Calculated properties

[HSE06 hybrid DFT] β-sodium disulfide: calculated energy band gap = 2.34 eV
[HSE06 hybrid DFT] Hf1 S3 Tl2 [P21/m]: calculated smallest valence-to-conduction band separation at the same k-point = 1.82 eV